Computed values

| Crystal | Space group | Case | Method | T_N from exchange constants fitted to spin-configuration energies [K] | experiment |
|---|---|---|---|---|---|
| Cr2O3 | R-3c | transition: Néel | r2SCAN+U+rVV10 fit to orders, Monte Carlo | 211 | Néel temperature = 307 K (approximate) |
| α-manganese sulfide | - | transition: Néel | r2SCAN+rVV10 fit to orders, Monte Carlo | 207 | Néel temperature = 152 K (α, about 700 ppm O, heat capacity maximum) |
| LaFe3O6 | C2/m | transition: Néel | r2SCAN+U fit to orders, Monte Carlo | 27 | - |